Simulation summary

| Crystal | Symmetry | Theory | Calculated band gap [eV] |
|---|---|---|---|
| MgV2P2O10 | C2/m | HSE12s | 4.54 |